hydroxyl-terminated beta-Ga₂O₃ (010) surface carrying 5.8 OH/nm² at terminal sites and 5.8 OH/nm² at bridging sites, Al atom (in C4H10AlO; bonded to O and C, and to 3 O of the surface) of the adsorbed product of the step O-H* + AlMe2(OiPr) → O-AlMe(OiPr)* + CH4, adsorbed at a surface density of 0.73 × 10¹⁴ per cm² by PBEsol ΔSCF on r²SCAN+rVV10 geometries (remark: not checked against measurements; the product may have lower forms) => Al 2p3/2 core-electron binding energy shift (ΔCEBE) from Al attached to O and 2 C in gaseous (CH3)2AlOCH(CH3)2 -0.65 eV
hydroxylated α-Al₂O₃(11̄02) (4.1 terminal OH/nm², 4.1 bridging OH/nm²), surface Al atom (bonded to 5 O, and to Cl of the adsorbate; 1.7 Å below the adsorbate-free surface's top heavy atom; one of 2 alike) beside intact adsorbed HfCl4, adsorbed at a surface density of 0.82 × 10¹⁴ per cm² by HSE06 ΔSCF on r²SCAN+rVV10 geometries (remark: its lab check passed, but had no case like this; a bond of the surface opens) => ΔEB(Al 2p3/2) relative to the substrate line 0.09 eV
bare Cu(111), Al atom (in CH3Al; bonded to C, and to 3 Cu of the surface) of the adsorbed product of the step AlMe2* → AlMe* + Me* (earlier: AlMe3 monomer dissociates at its bond to Me), coverage 1.14 per nm² by PBEsol ΔSCF on r²SCAN+rVV10 geometries (remark: not checked against measurements; the product may have lower forms) => core-level Al 2p3/2 binding-energy shift (relative to Al bonded to 3 C in gaseous AlMe3, after adding the adsorbate-free surface's work function) -1.61 eV
AlN(0001) with 75% F coverage relative to the top-layer Al sites, surface Al atom (bonded to 3 N and F; 1.8 Å below the adsorbate-free surface's top heavy atom; Al-N 1.87 to 1.93 Å, Al-F 1.91 Å) beside intact adsorbed Hf(NMe2)4, adsorbed at a surface density of 1.00 × 10¹⁴ per cm² by PBEsol ΔSCF on r²SCAN+rVV10 geometries (remark: its lab check passed, but had no case like this; the slab has an unscreened polarization field; partly dissociated, with a bond stretched by over 18%; the slab's own field lowers the top's lines by roughly 0.55 eV against the substrate's; a bond of the surface opens) => ΔEB(Al 2p3/2) relative to the substrate line 0.69 eV